When a free-standing (101) film of 6 cation layers cut from tetragonal (P42/nmc) Hf0.5Zr0.5O2 (indexed on a 3.6 × 3.6 × 5.2 Å cell, Hf and Zr in alternate planes, bare, doped with 1 Ta for Hf and 1 N for O per 45 Å² cell, dopants in the outermost cation layer) is calculated with PBEsol on r2SCAN+rVV10 geometries (remark: not checked against measurements; the doped film is only metastable), the Ta solution energy with monoclinic TaON as source and monoclinic HfO2 as sink is 0.154 eV per Ta and the doping-induced change in the vacuum level difference (dopant-side surface minus opposite surface) is 0.23 eV.